Calculated properties

[r2SCAN+rVV10] La2C in R-3m, no. 166: La 5d electron count per atom (filled states) = 2.1, La 4f electron count per atom (filled states) = 0.2, barycentre of the filled part of the La 4f band referenced to the Fermi energy = -1.74 eV, C 2p electron count per atom (filled states) = 3.0, barycentre of the filled part of the C 2p band referenced to the Fermi energy = -1.97 eV
[DFT-r2SCAN] Tb4MgIr in F-43m, no. 216: Tb 5d electron count per atom (filled states) = 2.2, barycentre of the filled part of the Tb 5d band referenced to the Fermi energy = -1.53 eV, Ir 5d electron count per atom (filled states) = 8.1, barycentre of the filled part of the Ir 5d band referenced to the Fermi energy = -2.81 eV
[r2SCAN+rVV10] Nb7Te12 in C2/m, no. 12: Nb 4d electron count per atom (filled states) = 4.4, barycentre of the filled part of the Nb 4d band referenced to the Fermi energy = -2.20 eV, Te 5s electron count per atom (filled states) = 1.7, barycentre of the filled part of the Te 5s band referenced to the Fermi energy = -11.33 eV, Te 5p electron count per atom (filled states) = 4.2, barycentre of the filled part of the Te 5p band referenced to the Fermi energy = -3.02 eV
[DFT-r2SCAN] Mg3IrCu2 in P-3m1, no. 164: Ir 5d electron count per atom (filled states) = 8.8, barycentre of the filled part of the Ir 5d band referenced to the Fermi energy = -2.25 eV, Cu 3d electron count per atom (filled states) = 9.8, barycentre of the filled part of the Cu 3d band referenced to the Fermi energy = -3.12 eV
[DFT-r2SCAN] Ba8PdPt4 in Cm, no. 8: Ba 5p electron count per atom (filled states) = 6.0, barycentre of the filled part of the Ba 5p band referenced to the Fermi energy = -14.12 eV, Pd 4d electron count per atom (filled states) = 9.7, barycentre of the filled part of the Pd 4d band referenced to the Fermi energy = -2.46 eV, Pt 5d electron count per atom (filled states) = 9.5, barycentre of the filled part of the Pt 5d band referenced to the Fermi energy = -2.86 eV
[DFT-r2SCAN] Li5ScSn6 in P2/m, no. 10: Sc 3d electron count per atom (filled states) = 2.0, barycentre of the filled part of the Sc 3d band referenced to the Fermi energy = -1.91 eV, Sn 5s electron count per atom (filled states) = 1.6, barycentre of the filled part of the Sn 5s band referenced to the Fermi energy = -7.32 eV, Sn 5p electron count per atom (filled states) = 3.0, barycentre of the filled part of the Sn 5p band referenced to the Fermi energy = -2.73 eV
[DFT-r2SCAN] Sr2YbAmO6 in P21/c: Yb 5d electron count per atom (filled states) = 1.2, band center ε_5d − E_VBM of occupied Yb states = -2.98 eV, Yb 4f electron count per atom (filled states) = 13, band center ε_4f − E_VBM of occupied Yb states = -1.44 eV, Am 6d electron count per atom (filled states) = 1.5, band center ε_6d − E_VBM of occupied Am states = -3.32 eV
[r2SCAN+rVV10] BiNb3Te3 in P63/m, no. 176: Te 5s electron count per atom (filled states) = 1.7, barycentre of the filled part of the Te 5s band referenced to the Fermi energy = -11.63 eV, Te 5p electron count per atom (filled states) = 4.2, barycentre of the filled part of the Te 5p band referenced to the Fermi energy = -3.33 eV
[r2SCAN+rVV10] C10H5FO3 in P-1, no. 2: F 2p electron count per atom (filled states) = 5.3, band center ε_2p − E_VBM of occupied F states = -5.67 eV
[r2SCAN+rVV10] LiTlPb2I6 in R3, no. 146: Tl 6s electron count per atom (filled states) = 2.0, band center ε_6s − E_VBM of occupied Tl states = -3.91 eV, Tl 6p electron count per atom (filled states) = 1.0, Pb 6s electron count per atom (filled states) = 2.0, band center ε_6s − E_VBM of occupied Pb states = -7.16 eV, Pb 6p electron count per atom (filled states) = 1.6
[r2SCAN+rVV10] C12H14Cl4N2Pt in P-1, no. 2: N 2p electron count per atom (filled states) = 3.0, band center ε_2p − E_VBM of occupied N states = -7.18 eV, H 1s electron count per atom (filled states) = 0.6, band center ε_1s − E_VBM of occupied H states = -6.68 eV, Pt 5d electron count per atom (filled states) = 8.6, band center ε_5d − E_VBM of occupied Pt states = -1.43 eV
[DFT-r2SCAN] Cs2AuBrF8 in Immm, no. 71: F 2p electron count per atom (filled states) = 5.5, band center ε_2p − E_VBM of occupied F states = -2.93 eV
[DFT-r2SCAN] ScTiCu4GaAl in P4/mmm, no. 123: Sc 3d electron count per atom (filled states) = 2.1, barycentre of the filled part of the Sc 3d band referenced to the Fermi energy = -2.43 eV, Ti 3d electron count per atom (filled states) = 3.1, barycentre of the filled part of the Ti 3d band referenced to the Fermi energy = -2.29 eV, Cu 3d electron count per atom (filled states) = 9.7, barycentre of the filled part of the Cu 3d band referenced to the Fermi energy = -3.77 eV
[r2SCAN+rVV10] cubic perovskite RbPbCl3 in Pm-3m, no. 221: Rb 4p electron count per atom (filled states) = 6.0, band center ε_4p − E_VBM of occupied Rb states = -11.40 eV, Pb 6s electron count per atom (filled states) = 1.9, band center ε_6s − E_VBM of occupied Pb states = -6.95 eV, Pb 6p electron count per atom (filled states) = 1.3, Cl 3p electron count per atom (filled states) = 5.6
[r2SCAN+rVV10] Na2C6O6S2Cl4·2H2O in P21/c, no. 14: H 1s electron count per atom (filled states) = 0.4, band center ε_1s − E_VBM of occupied H states = -7.41 eV, C 2p electron count per atom (filled states) = 2.5, band center ε_2p − E_VBM of occupied C states = -5.29 eV, O 2p electron count per atom (filled states) = 4.9, band center ε_2p − E_VBM of occupied O states = -3.70 eV
[DFT-r2SCAN] K3Ag in Fm-3m, no. 225: K 3p electron count per atom (filled states) = 6.0, barycentre of the filled part of the K 3p band referenced to the Fermi energy = -16.28 eV, Ag 4d electron count per atom (filled states) = 10, barycentre of the filled part of the Ag 4d band referenced to the Fermi energy = -4.25 eV